| formula | space group | theory | result |
|---|---|---|---|
| Ta2NbPt3 | Pmma | DFT-r2SCAN | Ta quadrupolar asymmetry parameter ηQ 0.53; Nb quadrupolar asymmetry parameter ηQ 0.54 |
| MoPd2Pt3 | Cmmm | DFT-r2SCAN | Mo quadrupolar asymmetry parameter ηQ 0.80 |
| FePt2Cu | Pmmm | DFT-r2SCAN | Fe quadrupolar asymmetry parameter ηQ 0.10; main component Vzz of the EFG tensor at Pt 12.6 ×10²¹ V/m²; Pt quadrupolar asymmetry parameter ηQ 0.12 |
| VFe2Ir | P4/mmm | DFT-r2SCAN | Fe quadrupolar asymmetry parameter ηQ 0.74 |
| Ag4Au4Al | I4/mmm | DFT-r2SCAN | Ag quadrupolar asymmetry parameter ηQ 0.70; main component Vzz of the EFG tensor at Au 6.31 ×10²¹ V/m²; Au quadrupolar asymmetry parameter ηQ 0.99; absolute value of the nuclear quadrupole coupling constant of gold 83.5 MHz; highest NQR transition frequency for Au 48.1 MHz |
| AgAu2Bi2 | P4/mbm | DFT-r2SCAN | Bi quadrupolar asymmetry parameter ηQ 0.19 |
| Zr3AuAl3Si2 | P-62m | DFT-r2SCAN | Zr quadrupolar asymmetry parameter ηQ 0.11; main component Vzz of the EFG tensor at Au -2.74 ×10²¹ V/m²; Au quadrupolar asymmetry parameter ηQ 0.00 |
| Pd2Pt4Au | C2/m | DFT-r2SCAN | Pd quadrupolar asymmetry parameter ηQ 0.19; main component Vzz of the EFG tensor at Au 1.69 ×10²¹ V/m²; Au quadrupolar asymmetry parameter ηQ 0.01 |
| Pd2Ag3Au4 | C2/m | DFT-r2SCAN | Pd quadrupolar asymmetry parameter ηQ 0.29 |
| Ti2MnPt3 | P4/mmm | DFT-r2SCAN | Ti quadrupolar asymmetry parameter ηQ 0.00; absolute value of the nuclear quadrupole coupling constant of titanium 0.288 MHz; highest NQR transition frequency for Ti 0.062 MHz |
| C15H12AuNO2 | P-1 | r2SCAN+rVV10 | N quadrupolar asymmetry parameter ηQ 0.57; main component Vzz of the EFG tensor at Au -92.7 ×10²¹ V/m²; Au quadrupolar asymmetry parameter ηQ 0.11 |
| Ni2RhPt8 | C2/m | DFT-r2SCAN | Rh quadrupolar asymmetry parameter ηQ 0.89 |